{"formula": "α-quartz silicon dioxide", "case": "B_Si–C_O, charge 0, spin 1/2, about C1 symmetry, nucleus: C with 1 O at 1.38 Å, 1 B at 1.55 Å and 1 Si at 1.85 Å, part of the defect and with the most spin", "xc": "r2SCAN on HSE06 geometries", "remark": "in a test radical the isotropic part was over 25% off the all-electron value", "isotropic HFCC for ¹³C [MHz]": 133, "axial component b of the carbon-13 hyperfine tensor (A∥ = a + 2b) [MHz]": 75.2}
{"formula": "C at the Σ3 (111)[1-10] symmetric tilt grain boundary in fcc Ir", "case": "one solute atom per 0.77 nm²", "xc": "DFT-r2SCAN", "remark": "not checked against measurements", "free-surface segregation energy from an interstitial site in bulk Ir (negative if bound), solute left where the cleavage finds it [eV]": -0.67}